formula, system, method, Co 3d character of the excess-electron orbital in the fragmented anion [%], Co 4s character of the excess-electron orbital in the fragmented anion [%], "excess-electron orbital RMS radius, dissociated anion [angstrom]"
gaseous CoCl2(OMe2), name: dichloro(dimethyl ether)cobalt, ωB97M-V//ωB97X-D3(BJ), 68, 29, 1.2